[PBEsol] TaAu in P4/mmm, partner: MgO(001): work of adhesion to MgO(001) by PBEsol = 2.86 J/m²